First-principles data

formula; space group; theory; interband ε2 averaged over 800–2500 nm
Hf2Ga2Al; Fdd2; r2SCAN meta-GGA; 29